Relaxed structures from a DFT study of Sb substituting for Si at the coincidence interface of C54 TiSi2(001) with Ta-terminated WC-type TaN(0001)

They can include metastable forms and reference structures, such as a clean host or a free molecule. Learned potentials proposed many of the starting structures, and made any amorphous part.

A periodic cell (N57SbSi83Ta76Ti42), relaxed in r2SCAN with the first 59 atoms held:
259
Lattice="11.873 4.1324 0 2.3153 12.3972 0 0.4343 0.3208 24.1686" pbc="T T T"
Si 9.677 5.184 0.043
Si 1.862 6.778 0.019
Si 11.534 9.243 0.044
Si 6.886 9.517 0.03
Si 9.254 13.651 0
Si 4.654 2.365 0.056
Si 4.646 5.151 0.074
Si 6.914 6.719 0.055
Si 11.966 6.687 0.053
Ti 7.105 4.066 0.214
Ti 4.449 7.797 0.209
Si 2.211 9.549 0.192
Ti 6.93 12.13 0.25
Si 11.642 14.684 0.176
Ti 2.358 3.856 0.275
Ti 9.185 8.05 0.252
Ti 11.47 12.011 0.262
Ti 2.332 12.211 0.251
Si 2.337 1.17 0.476
Si 9.191 10.695 0.472
N 4.454 2.196 20.539
N 1.575 2.393 20.547
N 8.96 4.377 20.502
N 6.085 4.59 20.497
N 3.201 4.788 20.518
N 10.556 6.762 20.51
N 7.686 6.989 20.485
N 4.837 7.207 20.481
N 1.982 7.398 20.511
N 12.201 9.172 20.499
N 9.325 9.377 20.541
N 6.466 9.595 20.469
N 3.54 9.807 20.475
N 8.063 11.978 20.526
N 5.159 12.203 20.525
N 12.563 14.166 20.527
N 9.671 14.342 20.477
N 14.159 16.542 20.509
N 10.945 11.767 20.552
Ta 7.452 3.585 21.884
Ta 4.952 8.907 21.865
Ta 6.556 11.261 21.943
Ta 8.157 13.649 21.947
Ta 4.6 3.892 22.011
Ta 1.677 4.059 21.974
Ta 11.893 5.793 21.985
Ta 8.993 6.063 21.969
Ta 6.201 6.26 21.992
Ta 3.402 6.442 21.974
Ta 10.73 8.451 21.969
Ta 7.803 8.623 21.984
Ta 2.095 9.028 22.011
Ta 12.369 10.837 21.98
Ta 3.634 11.432 21.972
Ta 11.091 13.462 21.982
Ta 12.641 15.888 22.016
Ta 2.965 1.464 22.104
Ta 9.436 11.041 22.095
Si 5.025 10.939 24.163
Ti 3.357 5.922 2.215
Ti 8.18 5.928 2.199
Si 8.246 3.186 2.302
Si 5.745 4.523 2.286
Si 10.538 4.508 2.305
Si 0.971 4.553 2.291
Si 5.791 7.325 2.282
Si 10.562 7.305 2.266
Si 3.291 8.661 2.295
Si 8.052 8.712 2.35
Ti 5.72 10.054 2.282
Si 12.855 11.473 2.317
Ti 8.128 14.202 2.31
Ti 1.023 1.825 2.395
Si 3.483 3.158 2.385
Ti 10.509 10.032 2.389
Si 3.42 11.455 2.376
Si 8.097 11.479 2.42
Si 5.761 12.791 2.425
Si 10.43 12.801 2.401
Ti 12.864 14.191 2.365
Si 8.109 4.556 4.421
Ti 5.764 5.92 4.441
Ti 10.539 5.923 4.43
Si 3.418 7.291 4.424
Si 8.162 7.304 4.39
Si 5.698 8.646 4.418
Si 1.011 0.4 4.477
Ti 3.413 1.804 4.521
Si 1.067 3.221 4.502
Si 5.827 3.209 4.475
Si 3.356 4.551 4.457
Si 10.474 8.632 4.481
Ti 3.362 10.033 4.455
Ti 8.11 10.053 4.487
Ti 12.878 10.054 4.458
Si 5.76 11.416 4.474
Si 10.51 11.448 4.487
Si 8.074 12.835 4.503
Si 12.843 12.795 4.467
Ti 10.482 14.224 4.48
Si 12.889 15.581 4.464
Si 9.269 6.638 6.489
Ti 6.934 7.979 6.535
Si 4.588 9.33 6.549
Si 2.168 2.494 6.647
Si 6.922 2.481 6.633
Ti 9.338 3.83 6.561
Ti 4.579 3.856 6.628
Si 2.229 5.234 6.628
Si 6.987 5.242 6.613
Si 11.773 5.285 6.578
Si 4.511 6.574 6.591
Ti 2.187 7.957 6.577
Ti 11.687 7.991 6.631
Si 9.348 9.397 6.58
Si 2.152 10.727 6.569
Si 11.659 10.722 6.583
Si 6.902 10.763 6.583
Ti 4.557 12.131 6.571
Ti 9.305 12.145 6.601
Si 6.968 13.531 6.637
Si 11.709 13.482 6.563
Si 6.916 9.393 8.637
Si 4.603 10.684 8.616
Si 2.322 1.087 8.705
Si 6.792 6.658 8.696
Ti 9.33 7.991 8.67
Si 2.245 9.375 8.666
Si 9.238 10.725 8.684
Ti 11.675 12.111 8.693
Si 11.673 14.742 8.724
Ti 14.091 16.259 8.684
Si 4.565 2.451 8.797
Si 4.604 5.267 8.774
Si 2.105 6.601 8.758
Si 11.764 6.679 8.812
Ti 4.527 7.981 8.766
Si 11.685 9.422 8.759
Ti 6.953 12.125 8.775
Si 9.369 13.503 8.767
Ti 6.948 3.838 8.852
Ti 2.206 3.871 8.856
Sb 9.385 5.198 8.867
Si 8.011 8.666 10.595
Si 3.57 11.448 10.576
Ti 1.221 1.791 10.818
Ti 10.297 9.944 10.821
Ti 5.758 10.063 10.823
Ti 13.04 14.263 10.811
Ti 3.238 5.713 10.858
Ti 7.903 6.071 10.875
Si 12.882 11.6 10.876
Si 10.441 12.614 10.888
Ti 8.259 14.396 10.865
Si 3.485 3.082 11.008
Si 5.71 4.639 11.021
Si 5.826 12.701 11.037
Si 11.085 4.457 11.141
Si 10.321 7.178 11.063
Si 5.63 7.459 11.064
Si 3.397 8.572 11.068
Si 12.545 8.816 11.063
Si 8.071 11.535 11.079
Si 10.794 15.396 11.058
Ta 7.823 8.654 13.147
Ta 3.646 11.481 13.134
Ta 2.986 1.504 13.246
Ta 12.36 10.762 13.235
Ta 11.023 13.48 13.228
Ta 7.379 3.671 13.271
Ta 4.584 3.868 13.26
Ta 1.786 4.052 13.28
Ta 11.943 5.811 13.284
Ta 9.113 6.061 13.275
Ta 6.186 6.238 13.26
Ta 10.755 8.452 13.274
Ta 4.94 8.881 13.302
Ta 2.017 9.034 13.266
Ta 9.475 11.074 13.267
Ta 6.539 11.262 13.305
Ta 12.578 15.782 13.272
Ta 3.344 6.514 13.371
Ta 8.146 13.592 13.367
N 1.587 2.4 14.739
N 8.937 4.371 14.735
N 7.711 6.989 14.694
N 12.242 9.139 14.743
N 9.331 9.379 14.696
N 6.448 9.591 14.718
N 3.541 9.818 14.71
N 10.95 11.77 14.72
N 5.152 12.206 14.708
N 12.542 14.144 14.734
N 9.66 14.379 14.738
N 14.144 16.534 14.7
N 4.467 2.198 14.756
N 6.069 4.597 14.755
N 3.22 4.816 14.767
N 10.585 6.783 14.752
N 4.849 7.208 14.768
N 1.928 7.411 14.764
N 8.057 11.951 14.771
Ta 7.829 8.65 16.145
Ta 3.663 11.476 16.144
Ta 2.965 1.465 16.179
Ta 7.465 3.644 16.171
Ta 4.584 3.86 16.188
Ta 1.711 4.072 16.184
Ta 11.959 5.817 16.172
Ta 9.083 6.042 16.165
Ta 6.21 6.263 16.172
Ta 3.327 6.474 16.193
Ta 10.705 8.431 16.172
Ta 4.941 8.872 16.167
Ta 2.055 9.085 16.172
Ta 12.318 10.821 16.176
Ta 9.44 11.033 16.176
Ta 6.552 11.255 16.174
Ta 11.048 13.426 16.17
Ta 8.166 13.643 16.192
Ta 12.655 15.824 16.166
N 4.463 2.19 17.637
N 1.587 2.405 17.635
N 8.966 4.37 17.616
N 6.085 4.587 17.622
N 3.206 4.8 17.636
N 10.582 6.763 17.623
N 7.707 6.986 17.613
N 4.828 7.2 17.619
N 1.942 7.415 17.629
N 12.202 9.154 17.628
N 9.322 9.375 17.621
N 6.446 9.592 17.61
N 3.553 9.815 17.608
N 10.937 11.761 17.627
N 8.057 11.976 17.63
N 5.163 12.202 17.621
N 12.548 14.156 17.622
N 9.669 14.368 17.624
N 14.159 16.547 17.616
Ta 4.942 8.869 19.048
Ta 2.963 1.466 19.1
Ta 7.467 3.64 19.059
Ta 4.583 3.855 19.084
Ta 1.703 4.074 19.085
Ta 11.955 5.818 19.079
Ta 9.082 6.038 19.067
Ta 6.202 6.254 19.062
Ta 3.327 6.466 19.076
Ta 10.699 8.433 19.076
Ta 7.826 8.655 19.06
Ta 2.058 9.083 19.073
Ta 12.321 10.821 19.08
Ta 9.443 11.038 19.096
Ta 6.555 11.26 19.068
Ta 3.668 11.478 19.064
Ta 11.054 13.424 19.076
Ta 8.167 13.642 19.077
Ta 12.662 15.821 19.074

A periodic cell (N57SbSi83Ta76Ti42), relaxed in r2SCAN with the first 59 atoms held:
259
Lattice="11.873 4.1324 0 2.3153 12.3972 0 0.4343 0.3208 24.1686" pbc="T T T"
Si 9.677 5.184 0.043
Si 1.862 6.778 0.019
Si 11.534 9.243 0.044
Si 6.886 9.517 0.03
Si 9.254 13.651 0
Si 4.654 2.365 0.056
Si 4.646 5.151 0.074
Si 6.914 6.719 0.055
Si 11.966 6.687 0.053
Ti 7.105 4.066 0.214
Ti 4.449 7.797 0.209
Si 2.211 9.549 0.192
Ti 6.93 12.13 0.25
Si 11.642 14.684 0.176
Ti 2.358 3.856 0.275
Ti 9.185 8.05 0.252
Ti 11.47 12.011 0.262
Ti 2.332 12.211 0.251
Si 2.337 1.17 0.476
Si 9.191 10.695 0.472
N 4.454 2.196 20.539
N 1.575 2.393 20.547
N 8.96 4.377 20.502
N 6.085 4.59 20.497
N 3.201 4.788 20.518
N 10.556 6.762 20.51
N 7.686 6.989 20.485
N 4.837 7.207 20.481
N 1.982 7.398 20.511
N 12.201 9.172 20.499
N 9.325 9.377 20.541
N 6.466 9.595 20.469
N 3.54 9.807 20.475
N 8.063 11.978 20.526
N 5.159 12.203 20.525
N 12.563 14.166 20.527
N 9.671 14.342 20.477
N 14.159 16.542 20.509
N 10.945 11.767 20.552
Ta 7.452 3.585 21.884
Ta 4.952 8.907 21.865
Ta 6.556 11.261 21.943
Ta 8.157 13.649 21.947
Ta 4.6 3.892 22.011
Ta 1.677 4.059 21.974
Ta 11.893 5.793 21.985
Ta 8.993 6.063 21.969
Ta 6.201 6.26 21.992
Ta 3.402 6.442 21.974
Ta 10.73 8.451 21.969
Ta 7.803 8.623 21.984
Ta 2.095 9.028 22.011
Ta 12.369 10.837 21.98
Ta 3.634 11.432 21.972
Ta 11.091 13.462 21.982
Ta 12.641 15.888 22.016
Ta 2.965 1.464 22.104
Ta 9.436 11.041 22.095
Si 5.025 10.939 24.163
Ti 3.356 5.924 2.213
Ti 8.178 5.931 2.203
Si 8.242 3.187 2.296
Si 5.744 4.522 2.282
Si 10.537 4.511 2.306
Si 0.97 4.554 2.29
Si 5.79 7.329 2.28
Si 10.561 7.304 2.264
Si 3.289 8.663 2.293
Ti 5.717 10.056 2.28
Si 12.851 11.472 2.316
Ti 8.125 14.201 2.308
Ti 1.022 1.826 2.393
Si 3.48 3.159 2.383
Si 8.048 8.705 2.354
Ti 10.506 10.031 2.39
Si 3.418 11.458 2.377
Si 8.093 11.474 2.42
Si 5.758 12.79 2.425
Si 10.426 12.797 2.396
Ti 12.86 14.194 2.365
Si 8.104 4.554 4.415
Ti 5.752 5.924 4.429
Ti 10.526 5.927 4.43
Si 3.408 7.293 4.421
Si 8.174 7.3 4.41
Si 5.688 8.648 4.415
Si 0.996 0.404 4.476
Ti 3.403 1.805 4.518
Si 1.056 3.222 4.5
Si 5.819 3.209 4.467
Si 3.343 4.555 4.451
Si 10.465 8.63 4.482
Ti 3.351 10.037 4.453
Ti 8.101 10.05 4.489
Ti 12.867 10.056 4.458
Si 5.749 11.416 4.473
Si 10.499 11.444 4.489
Si 8.066 12.835 4.501
Si 12.839 12.798 4.46
Ti 10.468 14.224 4.466
Si 12.871 15.584 4.47
Ti 6.925 7.988 6.528
Si 4.579 9.337 6.546
Si 11.678 13.461 6.535
Si 2.155 2.494 6.639
Si 6.924 2.479 6.62
Ti 4.572 3.865 6.612
Ti 9.333 3.87 6.579
Si 2.221 5.235 6.624
Si 6.979 5.25 6.574
Si 11.741 5.288 6.578
Si 4.504 6.58 6.582
Si 9.274 6.575 6.557
Ti 2.175 7.958 6.571
Ti 11.68 7.992 6.629
Si 9.335 9.378 6.584
Si 2.147 10.733 6.567
Si 11.646 10.72 6.59
Si 6.893 10.767 6.583
Ti 4.543 12.132 6.568
Ti 9.29 12.142 6.604
Si 6.955 13.533 6.631
Si 6.9 9.392 8.632
Si 4.579 10.694 8.623
Si 11.77 14.77 8.601
Si 2.283 1.086 8.699
Si 9.376 5.269 8.739
Si 2.087 6.601 8.749
Si 6.85 6.628 8.652
Ti 9.315 7.959 8.673
Si 2.255 9.369 8.66
Si 9.229 10.717 8.685
Ti 11.657 12.126 8.697
Ti 14.024 16.281 8.674
Si 4.545 2.471 8.77
Ti 2.159 3.865 8.85
Ti 6.94 3.89 8.767
Si 4.584 5.277 8.756
Si 11.651 6.609 8.801
Ti 4.527 7.981 8.757
Si 11.663 9.413 8.758
Ti 6.938 12.132 8.773
Si 9.362 13.516 8.772
Si 7.99 8.641 10.585
Si 3.522 11.491 10.573
Ti 1.192 1.81 10.809
Ti 3.232 5.735 10.846
Ti 7.961 6.032 10.795
Ti 10.27 9.908 10.821
Ti 5.739 10.061 10.816
Ti 13.059 14.272 10.789
Ti 8.134 14.352 10.849
Sb 8.412 3.165 10.949
Si 12.892 11.611 10.871
Si 10.416 12.527 10.94
Si 3.446 3.104 10.998
Si 5.691 4.649 10.984
Si 10.346 7.141 11.032
Si 5.675 7.456 11.041
Si 5.775 12.696 11.018
Si 10.975 4.56 11.086
Si 3.406 8.546 11.068
Si 12.538 8.821 11.059
Si 8.05 11.523 11.075
Ta 7.823 8.653 13.141
Ta 3.663 11.478 13.13
Ta 3 1.505 13.236
Ta 6.19 6.231 13.249
Ta 12.358 10.757 13.227
Ta 11.033 13.473 13.247
Ta 7.375 3.671 13.344
Ta 4.59 3.869 13.252
Ta 1.788 4.048 13.275
Ta 11.948 5.809 13.284
Ta 9.116 6.052 13.266
Ta 10.753 8.437 13.265
Ta 4.944 8.874 13.294
Ta 2.022 9.038 13.262
Ta 9.479 11.064 13.269
Ta 6.547 11.265 13.299
Ta 12.613 15.792 13.286
Ta 3.345 6.511 13.369
Ta 8.168 13.595 13.373
N 1.592 2.398 14.736
N 10.586 6.778 14.749
N 7.714 6.985 14.692
N 12.242 9.135 14.736
N 9.334 9.374 14.692
N 6.451 9.591 14.712
N 3.547 9.816 14.707
N 10.953 11.769 14.722
N 5.158 12.206 14.706
N 12.552 14.144 14.742
N 14.152 16.532 14.704
N 4.474 2.196 14.755
N 8.949 4.372 14.752
N 6.064 4.6 14.77
N 3.223 4.811 14.763
N 4.854 7.205 14.761
N 1.93 7.41 14.759
N 8.061 11.948 14.773
N 9.668 14.374 14.766
Ta 7.831 8.648 16.141
Ta 3.669 11.475 16.144
Ta 2.969 1.464 16.176
Ta 7.469 3.644 16.189
Ta 4.584 3.858 16.19
Ta 1.713 4.07 16.181
Ta 11.964 5.816 16.172
Ta 9.086 6.042 16.167
Ta 6.212 6.264 16.173
Ta 3.329 6.473 16.191
Ta 10.708 8.429 16.169
Ta 4.945 8.871 16.163
Ta 2.06 9.082 16.171
Ta 12.321 10.818 16.173
Ta 9.443 11.031 16.177
Ta 6.555 11.253 16.172
Ta 11.053 13.424 16.178
Ta 8.168 13.641 16.197
Ta 12.661 15.823 16.174
N 4.464 2.188 17.638
N 1.589 2.404 17.634
N 8.97 4.37 17.622
N 6.085 4.587 17.627
N 3.206 4.799 17.635
N 10.584 6.763 17.622
N 7.708 6.986 17.613
N 4.829 7.2 17.618
N 1.944 7.414 17.628
N 12.204 9.152 17.626
N 9.324 9.373 17.619
N 6.447 9.591 17.608
N 3.556 9.814 17.607
N 10.94 11.759 17.629
N 8.059 11.973 17.631
N 5.166 12.201 17.62
N 12.553 14.154 17.625
N 9.671 14.365 17.631
N 14.163 16.546 17.618
Ta 4.943 8.868 19.047
Ta 2.964 1.465 19.099
Ta 7.468 3.639 19.064
Ta 4.584 3.855 19.085
Ta 1.704 4.074 19.084
Ta 11.957 5.818 19.079
Ta 9.083 6.039 19.068
Ta 6.203 6.254 19.063
Ta 3.328 6.465 19.075
Ta 10.7 8.433 19.076
Ta 7.827 8.655 19.059
Ta 2.06 9.082 19.073
Ta 12.322 10.82 19.08
Ta 9.444 11.037 19.097
Ta 6.556 11.259 19.067
Ta 3.67 11.477 19.064
Ta 11.056 13.423 19.079
Ta 8.168 13.641 19.079
Ta 12.664 15.821 19.076

A periodic cell (N57SbSi83Ta76Ti42), relaxed in r2SCAN with the first 59 atoms held:
259
Lattice="11.873 4.1324 0 2.3153 12.3972 0 0.4343 0.3208 24.1686" pbc="T T T"
Si 9.677 5.184 0.043
Si 1.862 6.778 0.019
Si 11.534 9.243 0.044
Si 6.886 9.517 0.03
Si 9.254 13.651 0
Si 4.654 2.365 0.056
Si 4.646 5.151 0.074
Si 6.914 6.719 0.055
Si 11.966 6.687 0.053
Ti 7.105 4.066 0.214
Ti 4.449 7.797 0.209
Si 2.211 9.549 0.192
Ti 6.93 12.13 0.25
Si 11.642 14.684 0.176
Ti 2.358 3.856 0.275
Ti 9.185 8.05 0.252
Ti 11.47 12.011 0.262
Ti 2.332 12.211 0.251
Si 2.337 1.17 0.476
Si 9.191 10.695 0.472
N 4.454 2.196 20.539
N 1.575 2.393 20.547
N 8.96 4.377 20.502
N 6.085 4.59 20.497
N 3.201 4.788 20.518
N 10.556 6.762 20.51
N 7.686 6.989 20.485
N 4.837 7.207 20.481
N 1.982 7.398 20.511
N 12.201 9.172 20.499
N 9.325 9.377 20.541
N 6.466 9.595 20.469
N 3.54 9.807 20.475
N 8.063 11.978 20.526
N 5.159 12.203 20.525
N 12.563 14.166 20.527
N 9.671 14.342 20.477
N 14.159 16.542 20.509
N 10.945 11.767 20.552
Ta 7.452 3.585 21.884
Ta 4.952 8.907 21.865
Ta 6.556 11.261 21.943
Ta 8.157 13.649 21.947
Ta 4.6 3.892 22.011
Ta 1.677 4.059 21.974
Ta 11.893 5.793 21.985
Ta 8.993 6.063 21.969
Ta 6.201 6.26 21.992
Ta 3.402 6.442 21.974
Ta 10.73 8.451 21.969
Ta 7.803 8.623 21.984
Ta 2.095 9.028 22.011
Ta 12.369 10.837 21.98
Ta 3.634 11.432 21.972
Ta 11.091 13.462 21.982
Ta 12.641 15.888 22.016
Ta 2.965 1.464 22.104
Ta 9.436 11.041 22.095
Si 5.025 10.939 24.163
Ti 3.384 5.963 2.217
Ti 8.209 5.973 2.206
Si 8.281 3.229 2.295
Si 0.999 4.596 2.291
Si 5.78 4.572 2.287
Si 10.57 4.555 2.308
Si 10.592 7.348 2.259
Si 5.821 7.372 2.281
Si 3.322 8.702 2.298
Ti 5.752 10.097 2.284
Si 12.885 11.524 2.316
Ti 8.161 14.248 2.3
Ti 1.053 1.872 2.394
Si 3.515 3.202 2.379
Si 8.081 8.747 2.358
Ti 10.541 10.075 2.384
Si 3.449 11.498 2.371
Si 8.128 11.522 2.414
Si 5.795 12.841 2.425
Si 10.459 12.848 2.394
Ti 12.897 14.237 2.364
Si 8.171 4.608 4.422
Ti 5.824 5.978 4.437
Ti 10.591 5.983 4.426
Si 3.478 7.348 4.425
Si 8.243 7.355 4.416
Si 5.76 8.697 4.425
Si 1.066 0.456 4.473
Ti 3.466 1.86 4.52
Si 1.123 3.277 4.498
Si 5.878 3.266 4.454
Si 3.412 4.605 4.455
Si 10.53 8.688 4.483
Ti 3.419 10.087 4.455
Ti 8.171 10.106 4.486
Ti 12.941 10.11 4.453
Si 5.815 11.47 4.471
Si 10.575 11.5 4.469
Si 8.126 12.896 4.488
Si 12.899 12.856 4.47
Ti 10.538 14.276 4.472
Si 12.939 15.636 4.466
Ti 7.026 8.07 6.546
Si 2.239 2.572 6.649
Si 7.006 2.603 6.597
Ti 4.659 3.944 6.612
Ti 9.42 3.946 6.584
Si 2.317 5.315 6.63
Si 7.071 5.329 6.598
Si 11.825 5.356 6.558
Si 9.364 6.641 6.561
Si 4.598 6.658 6.594
Ti 2.264 8.036 6.58
Ti 11.762 8.077 6.631
Si 4.667 9.425 6.554
Si 9.426 9.476 6.587
Si 2.227 10.815 6.565
Si 11.736 10.812 6.562
Si 6.987 10.864 6.577
Ti 4.63 12.217 6.565
Ti 9.384 12.243 6.559
Si 7.04 13.62 6.632
Si 11.78 13.601 6.564
Ti 9.449 8.033 8.647
Si 7.019 9.524 8.62
Si 4.686 10.796 8.62
Si 2.409 1.171 8.708
Si 6.969 6.705 8.674
Si 2.345 9.464 8.67
Si 11.804 9.513 8.749
Si 9.389 10.893 8.653
Ti 11.83 12.223 8.656
Si 9.39 13.645 8.657
Si 11.773 14.951 8.725
Ti 14.12 16.363 8.656
Si 4.649 2.549 8.796
Ti 7.083 3.971 8.821
Si 9.473 5.321 8.766
Si 4.703 5.351 8.758
Si 2.239 6.685 8.776
Si 11.767 6.674 8.764
Ti 4.668 8.078 8.768
Ti 7.048 12.218 8.773
Ti 2.267 3.936 8.86
Si 3.576 11.532 10.565
Si 10.69 13.128 10.607
Ti 1.24 1.844 10.812
Ti 3.391 5.793 10.844
Ti 8.072 6.09 10.801
Sb 8.415 8.913 10.837
Ti 5.829 10.122 10.819
Ti 10.67 10.499 10.802
Ti 13.111 14.369 10.792
Ti 8.41 14.515 10.852
Si 3.524 3.134 10.997
Si 8.591 3.281 11.02
Si 5.801 4.714 11.011
Si 10.579 6.967 11.033
Si 5.638 7.459 11.049
Si 3.468 8.768 11.039
Si 13.007 11.765 10.964
Si 5.877 12.744 11.044
Si 10.984 4.543 11.068
Si 12.504 8.729 11.061
Si 8.242 11.872 11.106
Ta 3.638 11.461 13.125
Ta 2.973 1.508 13.248
Ta 4.599 3.868 13.25
Ta 10.708 8.405 13.248
Ta 12.326 10.726 13.231
Ta 11 13.401 13.16
Ta 7.389 3.646 13.266
Ta 1.776 4.041 13.282
Ta 11.947 5.799 13.296
Ta 9.114 6.027 13.292
Ta 6.17 6.22 13.251
Ta 7.711 8.575 13.324
Ta 4.91 8.87 13.302
Ta 1.999 9.029 13.253
Ta 9.403 10.967 13.278
Ta 6.511 11.246 13.307
Ta 8.135 13.566 13.336
Ta 12.588 15.772 13.264
Ta 3.311 6.497 13.372
N 4.461 2.19 14.747
N 1.578 2.39 14.745
N 8.935 4.347 14.736
N 7.695 6.939 14.749
N 12.21 9.11 14.732
N 9.296 9.333 14.738
N 3.523 9.805 14.712
N 10.915 11.734 14.69
N 5.141 12.198 14.707
N 12.517 14.124 14.705
N 9.651 14.348 14.71
N 14.14 16.523 14.7
N 6.068 4.578 14.752
N 3.21 4.801 14.76
N 10.576 6.757 14.758
N 4.829 7.187 14.769
N 1.898 7.399 14.754
N 6.406 9.584 14.762
N 8.04 11.941 14.767
Ta 3.652 11.464 16.145
Ta 11.034 13.407 16.15
Ta 2.959 1.456 16.177
Ta 7.457 3.623 16.166
Ta 4.575 3.846 16.183
Ta 1.699 4.061 16.183
Ta 11.952 5.803 16.178
Ta 9.074 6.018 16.179
Ta 6.195 6.241 16.181
Ta 3.31 6.461 16.189
Ta 10.691 8.411 16.175
Ta 7.81 8.63 16.186
Ta 4.92 8.857 16.177
Ta 2.036 9.069 16.164
Ta 12.298 10.803 16.168
Ta 9.424 11.017 16.178
Ta 6.537 11.247 16.181
Ta 8.158 13.63 16.183
Ta 12.646 15.805 16.162
N 4.457 2.182 17.634
N 1.582 2.398 17.635
N 8.96 4.354 17.617
N 6.078 4.572 17.622
N 3.198 4.79 17.633
N 10.575 6.752 17.627
N 7.696 6.968 17.627
N 4.814 7.188 17.622
N 1.93 7.405 17.624
N 12.191 9.143 17.627
N 9.316 9.364 17.63
N 6.431 9.585 17.622
N 3.539 9.805 17.608
N 10.926 11.751 17.622
N 8.049 11.968 17.629
N 5.155 12.195 17.622
N 12.537 14.143 17.615
N 9.663 14.355 17.617
N 14.152 16.535 17.616
Ta 2.96 1.462 19.099
Ta 7.463 3.632 19.058
Ta 4.579 3.85 19.083
Ta 1.699 4.069 19.084
Ta 11.952 5.812 19.081
Ta 9.078 6.03 19.072
Ta 6.196 6.247 19.066
Ta 3.321 6.46 19.075
Ta 10.695 8.427 19.079
Ta 7.821 8.649 19.07
Ta 4.934 8.863 19.051
Ta 2.052 9.077 19.071
Ta 12.315 10.816 19.077
Ta 9.439 11.034 19.097
Ta 6.55 11.257 19.071
Ta 3.663 11.473 19.064
Ta 11.049 13.418 19.071
Ta 8.164 13.637 19.075
Ta 12.658 15.814 19.073
